Calculated properties

Formula & Symmetry & measured & Method & Result \\
\hline
Sn$_{7}$Ge$_{24}$MoTe$_{32}$ & R3m, No. 160 & - & r2SCAN+rVV10 & maximum on-site magnetic moment 2.66 μ_B; magnetisation μ$_{0M}$ 0.02 T; spin polarization ratio at the Fermi energy (absolute value) 53 %; energy of the lowest non-ferromagnetic order relative to the ferromagnetic state 24 meV per magnetic atom \\
Li$_{3}$Hf$_{7}$Ir$_{7}$Cu$_{3}$Ga$_{3}$Sb$_{4}$ & R3, No. 146 & - & r2SCAN & modulus of rigidity 57.2 GPa; Young's modulus of elasticity 152 GPa \\
CuCo$_{2}$O$_{3}$(OH) & Pmn2$_{1}$, No. 31 & - & r2SCAN+U & weighted surface energy γ̄ (Wulff shape) 1.13 J m-2; surface area fraction of the dominant form on the equilibrium crystal shape 52 % \\
YSbBr$_{3}$ & P$\bar{3}$, No. 147 & - & r2SCAN+rVV10 & density ρ 4.27 g/cc; signed distance to the hull of all other phases (positive above) 19 meV/atom; E$_{coh}$ 3.99 eV/atom \\
NaCaHO & Pm & - & r2SCAN & energy gain upon hole self-trapping 0.90 eV; self-trapped hole level depth 1.92 eV \\
Mn$_{2}$Ga$_{5}$ (110) & P4/mbm, No. 127 & - & r2SCAN & work function 4.41 eV \\
Li$_{2}$Zn$_{6}$Al$_{15}$TaO$_{32}$ & R$\bar{3}$m, No. 166 & - & r2SCAN & density ρ 4.64 g/cc; signed distance to the hull of all other phases (positive above) 71 meV/atom; E$_{coh}$ 5.82 eV/atom \\
olivine-type NaLuSiO$_{4}$ & - & - & DD-r2SCANH with spin-orbit coupling & smallest vertical gap relative to the band gap E$_{g}$, both from DD-r2SCANH 0.06 eV \\
Ca$_{2}$MgSeS$_{2}$ (01$\bar{1}$1) & P3m1, No. 156 & - & r2SCAN & γ$_{surf}$ 0.69 J m-2 \\
spinel iron(II) orthogermanate & - & optical gap 2.3 eV (spinel, single crystal, approximate, optical absorption edge) & HSE06 & calculated bandgap energy 2.17 eV \\
Cs4CaH4S & I4/m & - & r2SCAN+U ΔSCF, scaled to measurement & estimated lowest 4f→5d absorption energy of Ce³⁺ 2.09 eV \\
Th$_{2}$N & P$\bar{3}$m1, No. 164 & - & r2SCAN & formation energy from the elements -1.11 eV/atom \\